First-principles data

transition-state theory on HSE06-D3(BJ)//r2SCAN+rVV10 run on amorphous SiO₂ surface with an OH density of 4.1 nm⁻², tetrakis(ethylmethylamido)hafnium adsorbed on a full inhibitor layer of (dimethylamino)trimethylsilane (bound by SiMe3(NMe2) + H* → SiC3H9* + C2H7N; 2.8 per nm²), less one molecule per cell,, 1.45 nm² cell, gas at 10 Pa (remark: not checked against measurements; one patch of a glass that a learned potential made; the slab has a lower form; with estimated vibrations) finished: log10 of the equilibrium fractional coverage by the intact molecule, ignoring reactions (250 °C) = -8.6